{"formula": "Hf4CN3", "sg": "Pm-3m", "xc": "r2SCAN", "remark": "doubtful: it includes the strain energy of another functional's geometry", "energy of mixing from HfC and HfN in the Fm-3m structure [meV/atom]": -52.41}